Simulation summary

With r2SCAN, we obtain for a Ga atom (with a share of the trapped electrons; neighbours O at 1.84, 1.87 and 1.90 Å; nearest metal In at 2.63 Å; 1.93 Å from the defect) at an O vacancy (charge 0; the missing O was bonded to 1 In, 1 Ga and 2 Zn; nearest metals In at 1.6 Å, Ga at 1.9 Å, Zn at 2.1 Å, Zn at 2.1 Å and Zn at 3.5 Å) in amorphous phase of In-Ga-Zn-O with 1:3:6 cation stoichiometry (remark: such values missed their lab check; a learned potential made the glass) a nuclear quadrupole coupling constant C_Q of ⁷¹Ga of 14.7 MHz and a ηQ of 0.66.

Calculations on the W(110)/wz-Al0.67Sc0.33N(0001)/W(110) heterostructure under short-circuit conditions (8 cation planes thick, ordered alloy with zigzag chains of the rarer cation, bcc W strained to fit the film, abrupt single-domain model, with 1/3 N added for each outermost cation at its top interface, at the top electrode) with PBEsol with a finer k-mesh on r²SCAN+rVV10 geometries (remark: the same calculation in r2SCAN+rVV10 missed its lab check; includes any change in the interface's bonding) yield a Φn(P away from electrode) − Φn(P toward electrode) of -0.36 eV.

Calculations on an O atom (bonded to 2 In and 2 Ga at 1.86 to 2.32 Å) in a-InGaO (In:Ga = 1:2) (defect-free, quenched sample 5) with LAK on r²SCAN geometries (remark: such values missed their lab check; a learned potential made the glass) yield a ¹⁷O C_Q of 1.90 MHz.

With r²SCAN molecular dynamics, we obtain for the recoil ejection of H from the surface of hydrogen-terminated silicon (100)-(2×1) with singly capped dimer atoms, modified by adding 3.4 × 10¹⁴ cm⁻² of HF (kick along the outward normal to the H atom, which has 1 H-Si bond to the surface and lies 1.92 Å below the highest atom, 1.18 nm² cell at 0 K, one trajectory after a recoil of 3.707 eV) a height of the H atom above its initial position at 2.14 fs of 0.53 angstrom, a height of the H atom above its initial position at 4.95 fs of 1.05 angstrom, a height of the H atom above its initial position at 9.2 fs of 1.56 angstrom, a height of the H atom above its initial position at 15.29 fs of 2.05 angstrom and a height of the H atom above its initial position at 23.26 fs of 2.53 angstrom.

Calculations on a lone F adatom on free-standing phosphorene-like (puckered) monolayer GeSe with r²SCAN+rVV10 yield a charge state with the lowest formation energy at midgap EF of -1 e.

Calculations on dissociation of adsorbed SiH2I2 into adsorbed SiHI2 and adsorbed H on Ni-terminated δ-Ni2Si(100), axes ordered b < a < c, at a CH2CHCH2 precoverage of 2.9 nm⁻² (1.05 nm² cell) with RPBE//rev-vdW-DF2 (remark: the layer rearranges into a higher form than its reference, and a lower one may exist; it may split as it lands; the top lies below the separated reactants or products) yield an activation energy from the adsorbed reactant of 0.08 eV.

With ωB97X-D3(BJ), we obtain for the bimolecular gas-phase abstraction step O + Ga(C2H5)3 → Ga(C2H4)(C2H5)2 + OH an internuclear separation of the reacting C–H bond in the first reactant of 1.10 angstrom, a C-H Mayer BO (reacting bond, reactant 1) of 0.97, a q(Ga) (Hirshfeld, reactant 1) of 0.50 e and a Hirshfeld atomic charge of the carbon at the reaction centre in the first reactant of -0.13 e.

With RPBE//r²SCAN+rVV10, we obtain for initially clean, unterminated 4H-SiC(11-20) after adsorbing 14.9 nm⁻² of H (1.07 nm² cell) (remark: r2SCAN+rVV10 missed its lab check on level shifts) a ΔE_vac vs. the unmodified surface (referenced to the potential deep in the slab) of -0.87 eV.

With r²SCAN+rVV10, we obtain for a single Co adatom on the Co_0.75Sb_0.25 surface alloy on Co(0001) (alloyed in the top layer only) (remark: this method missed its lab check on metal adatoms; the adatom is metastable, as it's lower once it enters or rearranges the surface; the added element's arrangement is assumed) an adsorption energy referenced to the isolated gas-phase atom (negative if bound) of -3.368 eV.

Calculations on an O atom (bonded to 2 In and 1 Ga; 3.64 Å from the defect) at an O vacancy (charge 0; the missing O was bonded to 1 In, 1 Ga and 1 Zn; nearest metals Ga at 1.7 Å, Zn at 1.8 Å, Zn at 2.6 Å, In at 2.9 Å and Ga at 3.7 Å) in amorphous In-Ga-Zn oxide (In:Ga:Zn = 2:1:2) with r2SCAN (remark: not checked against measurements; a learned potential made the glass; with the core hole its sign may differ) yield an initial-state O 1s core-level binding energy shift relative to the O average in the defect-free film of 0.32 eV and an initial-state ΔBE(O 1s) vs. the same atom without the defect of -0.09 eV.

Calculations on P in an interstitial position (P_i) in Al2Pt (space group Fm-3m, no. 225) (P takes a site of Pt and pushes that atom out, under 1 bar each of PH3 and H2, if no compound forms) with RPBE on rescaled r²SCAN geometries (remark: not checked against measurements; the lowest interstitial has a host atom off its site, which may take a high barrier to reach; in the undisturbed crystal it would dissolve less, bind to vacancies much more strongly and perhaps move faster; beyond the dilute limit, so only a formal value) yield a log₁₀ ceq (dissolved P atoms per host atom, T = 400 °C) of -0.5 and a log₁₀ ceq (dissolved P atoms per host atom, T = 800 °C) of 0.4.

With r²SCAN with semicore states, we obtain for an O atom (bonded to 3 Ga at 1.81 to 1.97 Å) in a-GaZnO (Ga:Zn = 2:1) (defect-free, quenched sample 8) (remark: such values missed their lab check; a learned potential made the glass) a ¹⁷O C_Q of 4.72 MHz.

With RPBE at r²SCAN's lattice, we obtain for the B–Ga complex (B_Mg–Ga_Mg) in rocksalt MgO (charge 0, Cs symmetry) a mean B–O distance (defect B to 2 O neighbours) of 1.389 angstrom.

With r²SCAN with semicore states, we obtain for a Ga atom (bonded to 5 O at 1.85 to 2.05 Å) in a-InGaO (In:Ga = 3:1) (defect-free, quenched sample 5) (remark: such values missed their lab check; a learned potential made the glass; the sign means little, as η is near 1) a nuclear quadrupole coupling constant C_Q of ⁷¹Ga of 6.9 MHz.

Calculations on an interface-adjacent O vacancy for o-Hf0.5Zr0.5O2(100) on a-Al2O3 (2.1 Å into the orthorhombic Hf0.5Zr0.5O2 from interface 2, at a site bonded to 1 Hf + 2 Zr) with HSE06 (remark: one site in one model; a metastable level; this method missed its lab check) yield a vertical level for charge -1 → 0 above the VBM of orthorhombic Hf0.5Zr0.5O2 of 4.22 eV, an E_relax after vertical transition (-1 → 0) of 0.92 eV and an offset ΔQ of the potential energy minima in the configuration coordinate diagram, 0/-1 of 2.6 amu^½ Å.

Calculations on polar orthorhombic (Pca21) HfO2 with La on 6.25% of the cation sites and compensating vacancies on 1.56% of the O sites ((111) film at -2% biaxial strain, one quasi-random Hf30La2O63 cell, uniform polarization reversal with oxygen crossing the cation planes, through Pbcm) with PBEsol (remark: not checked against measurements) yield a polarization reversal barrier of 142.4 meV per formula unit, a total energy change on polarization reversal with the dopant configuration frozen of 11.4 meV per formula unit and a half the switched polarization along c of 65.0 μC/cm².

With PBEsol ΔSCF on r²SCAN+rVV10 geometries, we obtain for a surface Hf atom (bonded to 6 O, and to Cl of the adsorbate; 1.1 Å below the adsorbate-free surface's top heavy atom) beside the adsorbed product of the step O-H* + Si2Cl6 → O-Si(SiCl3)Cl2* + HCl (SiCl3 = trichlorosilyl) on hydroxylated monoclinic HfO2(001) surface (7.6 bridging OH/nm²) (coverage 0.95 per nm²) (remark: its lab check passed, but had no case like this; its calibration, in a metal, may not carry over; the product may have lower forms; less sure for a transition metal in a compound) a BE(Hf 4f7/2) relative to E_vac of the surface prior to adsorption (single-line experimental calibration) of 20.90 eV.

With r²SCAN ΔSCF on HSE06 geometries, we obtain for a Ga atom (bonded to 3 O at 1.85 to 1.92 Å and 1 In at 2.77 Å; 1.5 Å from the defect's centre; 6.8 Å into the amorphous InGaZnO4 from the interface) at an O vacancy (charge 0; 6.3 Å into the amorphous InGaZnO4 from the interface) in a stack of a-HfO2 on a-InGaZnO4 (remark: atoms' shifts narrowly missed their lab check; one small model of the interface; includes a wider rearrangement of the stack) a ΔEB(Ga 2p) referenced to the average line position inside the a-InGaZnO4 layer without the defect of -0.46 eV.

Calculations on an H atom (neighbours Ga at 1.78 Å (which has 4 O), In at 1.85 Å (5 O); nearest O at 2.32 and 2.47 Å) at an O vacancy holding two H (charge 0; as two H on metals; the missing O was bonded to 2 In, 1 Ga and 1 Zn; nearest metals Zn at 1.7 Å, Ga at 2.0 Å, In at 2.8 Å, In at 2.8 Å and In at 3.2 Å) in amorphous phase of In-Ga-Zn-O with 3:2:1 cation stoichiometry with LAK on r²SCAN geometries (remark: such values missed their lab check, which had only other elements; a learned potential made the glass; includes a lasting rearrangement of the glass) yield a ²H quadrupole coupling constant C_Q of 0.072 MHz and a ηQ of 0.11.

Calculations on polar orthorhombic (Pca21) ZrO2 with Ca on 3.12% of the cation sites and W on 3.12% of the cation sites (stress-free, one quasi-random Zr30CaWO64 cell) with r²SCAN+rVV10 (remark: not checked against measurements) yield an a-axis lattice parameter of 5.275 angstrom, a lattice constant b of 5.064 angstrom and a c of 5.089 angstrom.

Calculations on Ga on Si's site next to interstitial O in zinc-blende SiGe (space group F-43m) (an ordered alloy, charge -1, Cs symmetry, local vibrational mode: the 3rd highest of 3, in a phonon gap) with HSE06 at r²SCAN's lattice (remark: its lab check passed, but had no case like this) yield a vibrational wavenumber in the harmonic approximation using a cell with 64 sites and a single k point of 255 cm⁻¹.

With rev-vdW-DF2//r²SCAN+rVV10, we obtain for the reaction B(CH3)3(g) → B(CH3)2* + CH3* (dissociative adsorption) at the two atoms of one dimer (bare C and bare C) on otherwise H-covered diamond(001)-2×1 (1.01 nm² cell) (remark: r2SCAN+rVV10 missed its lab check on barriers) an Ea from the adsorbed state of 0.62 eV, a transition-state energy relative to the separated reactants of 0.28 eV, an energy barrier of the reverse step of 2.40 eV and an overall barrier height, largest energy difference between any state and a later, higher one of 0.62 eV.

With PBEsol, we obtain for randomly distributed substitutional Ti on Ta sites in Ta (space group Im-3m, no. 229) (25.0 per 100 lattice sites) a root mean square deviation (RMSD) of atomic positions from the lattice sites of 0.03 angstrom and a peak principal strain w.r.t. the perfect crystal of equal volume, any cell, error up to 2 percentage points of 0.4 %.

Calculations on the aqueous reaction Zn(OH)(H2O)2-OIn(OH)2(H2O) + HF (Zn-O scission, cluster model of In, Ga, Zn or Sn oxide, e.g. IGZO, ITO) (3 further explicit waters, etchant at 1 mol/L, a path on which the metal first binds the new group) with r²SCAN-D4/SMD//B3LYP-D4 (remark: this method missed its lab check; includes the metal's uptake of water; the metal may hold too few waters; forms with a further bridge, which can be much lower, were left out) yield a Gibbs free energy of the reactant complex relative to the separated reactants at 25 °C of -45.9 kJ/mol, a first transition-state free energy referenced to the reactants at infinite separation (zinc–fluorine bond formation, 25 °C) of -31.0 kJ/mol, a G_rel of the intermediate after coordination of a new non-water ligand to the metal and before bond cleavage (25 °C, reference: separated reactants) of -53.3 kJ/mol, a Gibbs energy of the second transition state relative to the separated reactants, Zn–O forms and Zn–O breaks, 25 °C of -16.5 kJ/mol and a ΔG of the product complex vs. separated reactants (25 °C) of -42.5 kJ/mol.

Calculations on an H atom (neighbours Ga at 1.56 Å (which has 3 O), Ga at 2.17 Å (5 O); nearest O at 2.47 and 2.60 Å) at an O vacancy holding one H (charge 0; as H on metal; the missing O was bonded to 4 Ga; nearest metals Ga at 1.7 Å, Ga at 2.2 Å, Ga at 2.2 Å, Ga at 2.3 Å and Ga at 3.4 Å) in Ga2O3 with an amorphous structure with HSE06 on r²SCAN geometries (remark: a learned potential made the glass; this form is never the stable one in HSE06) yield a s-like net spin within the atom's PAW radius of 0.009 electrons.

Calculations on the Li–Mg complex (Li_Zn–Mg_Zn) in wurtzite OZn (space group P6_3mc, no. 186) (charge 0, spin 1/2, about Cs symmetry, nucleus: Li with 3 O at 1.88 to 1.89 Å, part of the defect, 2.5 Å from the atom with the most spin) with r²SCAN on HSE06 geometries yield an isotropic HFCC of ⁷Li of -1.81 MHz, an axial component b of the ⁷Li hyperfine tensor (A∥ = A_iso + 2b) of 0.69 MHz, an e²qQ/h for ⁷Li of -0.32 MHz and a Voronoi spin population of the atom of -0.001 electrons.

With PBEsol, we obtain for the band of the N-H stretch of weakly hydrogen-bonded NH bonded to three Ga (one mode per cell) at the reacting site before the step N-H* + HfCl4 → N-HfCl3* + HCl on GaN(10-10) surface with each top-layer Ga capped by one NH2 and each top-layer N by one H (1.0 nm² cell) (remark: not checked against measurements) an IR intensity per cell with the field normal to the surface of 13 km/mol.

Calculations on Lu-doped wurtzite GaN with Lu on 33.3% of cation sites ((0001) film at +2% biaxial strain, one quasi-random Ga32Lu16N48 cell) with r²SCAN+rVV10 (remark: not checked against measurements) yield a longitudinal sound velocity v33^D of 5.64 km s⁻¹.

Calculations on the reaction Ru(Me-amd)2(CO)2* + O* → Ru(Me-amd)(CO)2* + CH3NC(CH3)(O)NCH3* on Ru(0001) (Me-amd: N,N'-dimethylacetamidinate) with harmonic transition-state theory on rev-vdW-DF2 (remark: this method missed its lab check on barriers; a ligand is bound by another atom than usual; the saddle is only one stage's, and another may be higher; the barrier may be far too high, as the path may not begin at the reactant's lowest pose; DFT didn't follow the whole path) yield a log10 kb (s⁻¹ per site, unit coverages) at 300 °C of -2.2.

With HSE06, we obtain for Si-site Ge near the boundary between SiO2 and polar-face 4H-SiC (1.4 Å into the 4H-SiC from interface 2, the C face, (000-1), of 4H-SiC against SiO2, at a site bonded to 4 C) (remark: one site in one model; shallow levels aren't counted) an equilibrium defect charge for any Fermi-level position in the band gap of 4H-SiC of 0.00 e.

With a mean-field microkinetic model on rev-vdW-DF2 (worse than guessing on published processes), we obtain for Rh thermal ALD on Rh(100) with CpRh(cod) as precursor and HCOOH as co-reactant (doses: 10 Pa for 2 s then 100 Pa for 10 s, with 5 s purges, cod: 1,5-cyclooctadiene) (remark: this model missed its lab check; the model has no sink for the precursor's carbon, so any that stays limits growth; self-limited growth) a net number of Rh atoms deposited per unit area per cycle at 400 °C of 0.80 atoms/nm².

Calculations on an ordered monolayer of the phosphonic acid C11H25O3P (R-PO(OH)2 → RPO3H* + ½ H2, R = undecyl) on clean Pt(111) (4.28 molecules per nm², 2 per cell) with BEEF-vdW on rev-vdW-DF2 geometries (remark: not checked against measurements) yield an average reaction energy per adsorbate (uncoated surface and gas as reference, negative = favourable) of -1.04 eV and a work function of the bare surface of 5.92 eV.